First-principles data

compound; space group; case; experiment; method; result
tetradymite Bi2Te2S; -; applied [11-20]–[0001] shear of +3.6%; -; DFT-LDA; "E_strain 3.482 meV/atom; shear stress σ_s 1.008 GPa"
TiZrMo2Si2; I4mm; -; -; DFT (PBEsol); "DOS near E_F (about ±0.2 eV) 0.594 states/eV per atom; second-order elastic constant C11 189.5 GPa; second-order elastic constant C12 200.7 GPa; second-order elastic constant C13 125.7 GPa; second-order elastic constant C33 332.4 GPa; second-order elastic constant C44 72.45 GPa"
K2CsSbO4; I-4, tetragonal; -; -; r2SCAN meta-GGA; calculated minimum direct band gap 3.407 eV
RbBaSrTlI6; R3, rhombohedral; -; -; DFT (PBEsol); average volume per atom 49.1 Å³/atom
Sc3Al2N5; C2/m, monoclinic; -; -; r2SCAN-L; average volume per atom 10.2 Å³/atom
lanthanum orthoarsenate; I41/amd, tetragonal; -; -; PET-OMAD-S+D3(BJ) (machine-learned potential); "lattice thermal conductivity (κ_xx + κ_yy + κ_zz)/3 at 300 K 4.585 W/m·K; κ_lat ⊥ c at 300 K 3.684 W/m·K; lattice contribution to the c-axis thermal conductivity at 300 K 6.387 W/m·K; κ_l,avg (300 K, no isotope scattering) 4.590 W/m·K"
infinite-layer CaCuO2; -; -2% strain applied along the [100] axis; unstrained CaCuO2 (P4/mmm): band gap 1.5 eV; PBEsol+D3(BJ); calculated E_gap 0.00 eV
Pb8SSe3Te4; R-3m, rhombohedral; -; -; r2SCAN meta-GGA; "unit-cell parameter a 8.954 Å; length of lattice vector c 21.89 Å; mass per unit volume 7.986 g/cm3; average nearest-neighbour interatomic distance 3.115 Å"
CsKGaInCl6; R3, rhombohedral; -; -; DFT (PBEsol); average volume per atom 29.3 Å³/atom
MgCrCl6; R-3, rhombohedral; -; -; HSE06 hybrid DFT; average volume per atom 22.0 Å³/atom
Mg2CdZn2S5; I-4m2, tetragonal; +3% biaxial strain parallel to (001); -; HSE06 hybrid DFT; calculated minimum direct band gap 3.241 eV
Y3AuNiCuAl3; P-6; -; -; PET-OMat-S (machine-learned potential); "G_Hill 27.92 GPa; Hill-averaged Young's modulus 75.54 GPa; second-order elastic constant C11 126.9 GPa; second-order elastic constant C12 49.76 GPa; second-order elastic constant C13 81.74 GPa; second-order elastic constant C33 89.93 GPa"